binary-encounter-Bethe (BEB) theory on G0W0 levels//ωB97X-D3(BJ) predicts that gaseous Ir(EtCp)(C2H4)2 (name: (ethylcyclopentadienyl)bis(ethylene)iridium) (remark: not checked against measurements) has a total electron-impact ionization cross section at 50 eV of 36.9 Å², a total electron-impact ionization cross section at 70 eV of 38.4 Å², a total electron-impact ionization cross section at 100 eV of 36.9 Å², a total electron-impact ionization cross section at 200 eV of 28.8 Å², a total electron-impact ionization cross section at 500 eV of 16.7 Å² and a total electron-impact ionization cross section at 1000 eV of 10.1 Å².
binary-encounter-Bethe (BEB) theory on G0W0 levels//ωB97X-D3(BJ) predicts that gaseous ZrCp(NMe2) (name: (cyclopentadienyl)(dimethylamido)zirconium) (remark: not checked against measurements) has a total electron-impact ionization cross section at 50 eV of 27.3 Å², a total electron-impact ionization cross section at 70 eV of 28.1 Å², a total electron-impact ionization cross section at 100 eV of 26.8 Å², a total electron-impact ionization cross section at 200 eV of 20.8 Å², a total electron-impact ionization cross section at 500 eV of 12.0 Å² and a total electron-impact ionization cross section at 1000 eV of 7.21 Å².
binary-encounter-Bethe (BEB) theory on G0W0 levels//ωB97X-D3(BJ) predicts that gaseous Mn(OH) (name: hydroxomanganese) (remark: not checked against measurements) has a total electron-impact ionization cross section at 50 eV of 5.90 Å², a total electron-impact ionization cross section at 70 eV of 6.26 Å², a total electron-impact ionization cross section at 100 eV of 6.26 Å², a total electron-impact ionization cross section at 200 eV of 5.35 Å², a total electron-impact ionization cross section at 500 eV of 3.42 Å² and a total electron-impact ionization cross section at 1000 eV of 2.16 Å².
binary-encounter-Bethe (BEB) theory on G0W0 levels//ωB97X-D3(BJ) gives gaseous GaH(NMe3) (name: hydrido(trimethylamine)gallium) (remark: not checked against measurements) a total electron-impact ionization cross section at 50 eV of 15.2 Å², a total electron-impact ionization cross section at 70 eV of 15.9 Å², a total electron-impact ionization cross section at 100 eV of 15.3 Å², a total electron-impact ionization cross section at 200 eV of 12.1 Å², a total electron-impact ionization cross section at 500 eV of 7.29 Å² and a total electron-impact ionization cross section at 1000 eV of 4.51 Å².
binary-encounter-Bethe (BEB) theory on G0W0 levels//ωB97X-D3(BJ) gives gaseous SnH2(PMe3) (name: dihydrido(trimethylphosphine)tin) (remark: not checked against measurements) a total electron-impact ionization cross section at 50 eV of 19.3 Å², a total electron-impact ionization cross section at 70 eV of 19.3 Å², a total electron-impact ionization cross section at 100 eV of 17.9 Å², a total electron-impact ionization cross section at 200 eV of 13.4 Å², a total electron-impact ionization cross section at 500 eV of 7.47 Å² and a total electron-impact ionization cross section at 1000 eV of 4.44 Å².
binary-encounter-Bethe (BEB) theory on G0W0 levels//ωB97X-D3(BJ) predicts that gaseous TaH3 (name: tantalum trihydride) (remark: not checked against measurements) has a total electron-impact ionization cross section at 50 eV of 7.65 Å², a total electron-impact ionization cross section at 70 eV of 7.60 Å², a total electron-impact ionization cross section at 100 eV of 7.06 Å², a total electron-impact ionization cross section at 200 eV of 5.29 Å², a total electron-impact ionization cross section at 500 eV of 2.99 Å² and a total electron-impact ionization cross section at 1000 eV of 1.79 Å².
binary-encounter-Bethe (BEB) theory on G0W0 levels//ωB97X-D3(BJ) predicts that gaseous Mo(C2Me2)(CO)5 (name: (2-butyne)pentacarbonylmolybdenum) (remark: not checked against measurements) has a total electron-impact ionization cross section at 50 eV of 29.3 Å², a total electron-impact ionization cross section at 70 eV of 31.6 Å², a total electron-impact ionization cross section at 100 eV of 31.4 Å², a total electron-impact ionization cross section at 200 eV of 25.8 Å², a total electron-impact ionization cross section at 500 eV of 15.6 Å² and a total electron-impact ionization cross section at 1000 eV of 9.55 Å².
binary-encounter-Bethe (BEB) theory on Hartree-Fock orbitals with an ωB97M-V threshold predicts that gaseous VH(OEt)3 (name: triethoxohydridovanadium) (remark: not checked against measurements) has a total electron-impact ionization cross section at 50 eV of 21.1 Å², a total electron-impact ionization cross section at 70 eV of 23.1 Å², a total electron-impact ionization cross section at 100 eV of 23.2 Å², a total electron-impact ionization cross section at 200 eV of 19.2 Å², a total electron-impact ionization cross section at 500 eV of 11.6 Å² and a total electron-impact ionization cross section at 1000 eV of 7.15 Å².
binary-encounter-Bethe (BEB) theory on G0W0 levels//ωB97X-D3(BJ) gives gaseous LaO (name: lanthanum monoxide) (remark: not checked against measurements) a total electron-impact ionization cross section at 50 eV of 9.01 Å², a total electron-impact ionization cross section at 70 eV of 8.98 Å², a total electron-impact ionization cross section at 100 eV of 8.42 Å², a total electron-impact ionization cross section at 200 eV of 6.45 Å², a total electron-impact ionization cross section at 500 eV of 3.72 Å² and a total electron-impact ionization cross section at 1000 eV of 2.24 Å².
binary-encounter-Bethe (BEB) theory on G0W0 levels//ωB97X-D3(BJ) predicts that gaseous GaMe(NMe2) (name: (dimethylamido)(methyl)gallium) (remark: not checked against measurements) has a total electron-impact ionization cross section at 50 eV of 14.8 Å², a total electron-impact ionization cross section at 70 eV of 15.5 Å², a total electron-impact ionization cross section at 100 eV of 15.1 Å², a total electron-impact ionization cross section at 200 eV of 12.1 Å², a total electron-impact ionization cross section at 500 eV of 7.26 Å² and a total electron-impact ionization cross section at 1000 eV of 4.50 Å².
binary-encounter-Bethe (BEB) theory on Hartree-Fock orbitals with an ωB97M-V threshold predicts that gaseous Sn(OH)(iPr-amd) (name: (N,N'-diisopropylacetamidinato)(hydroxo)tin) (remark: not checked against measurements) has a total electron-impact ionization cross section at 50 eV of 27.4 Å², a total electron-impact ionization cross section at 70 eV of 29.2 Å², a total electron-impact ionization cross section at 100 eV of 28.6 Å², a total electron-impact ionization cross section at 200 eV of 22.8 Å², a total electron-impact ionization cross section at 500 eV of 13.4 Å² and a total electron-impact ionization cross section at 1000 eV of 8.14 Å².
binary-encounter-Bethe (BEB) theory on Hartree-Fock orbitals with an ωB97M-V threshold gives gaseous Ru(CO)(tBu-dad) (name: carbonyl(1,4-di-tert-butyl-1,4-diazabutadiene)ruthenium) (remark: not checked against measurements; a ground state's spin is unsure) a total electron-impact ionization cross section at 50 eV of 34.6 Å², a total electron-impact ionization cross section at 70 eV of 37.0 Å², a total electron-impact ionization cross section at 100 eV of 36.5 Å², a total electron-impact ionization cross section at 200 eV of 29.4 Å², a total electron-impact ionization cross section at 500 eV of 17.5 Å² and a total electron-impact ionization cross section at 1000 eV of 10.7 Å².